DFT results

## Na₂HgGeO₄ [Pmn2₁, no. 31]
r²SCAN results
hole mass (along c): 6.5 m_e
hole mass (along a): 6.6 m_e
hole mass (along b): 35 m_e

## YCr2MoO6 [R3]
r²SCAN+U shifted to the HSE06 gap results
computed onset above band gap: 1.07 eV
onset of direct absorption at 10 per μm: 4.03 eV
direct absorption at 589 nm: 0.00 per μm
efficiency of an ideal solar cell 0.5 μm thick by direct absorption: 0.6 %

## Al₂SnO₄F₂ [Pnma, no. 62]
r²SCAN results
energy above hull: 72 meV/atom
cohesive energy: 5.54 eV/atom
density: 4.53 g/cm³
formation energy with spin-orbit coupling: -2.921 eV/atom

## yttrium zirconium phosphide Y₄ZrP₅ [I4/mmm, no. 139]
r²SCAN results
colour CIELAB (L*): 67
colour CIELAB (a*): 1
colour CIELAB (b*): 2
colour CIELAB (C*): 2

## barium mercury iodide Ba₄HgI₅ [Immm, no. 71]
r²SCAN+rVV10 results
net magnetic moment: 0.00 μB/atom

## CoCu intermetallic [R3̄m, no. 166]
r²SCAN results
states at the Fermi level per eV per atom of its element (Co 3d): 0.56
states at the Fermi level per eV per atom of its element (Cu 3d): 0.11

## Hf₃Zr₂Ni₂ intermetallic [C2/m, no. 12]
r²SCAN results
elastic constant (C46): -1.2 GPa

## CsRb2SiF7 [P4/mbm]
r²SCAN results
energy above hull: 0.0 meV/atom
cohesive energy: 4.51 eV/atom
density: 4.09 g/cm³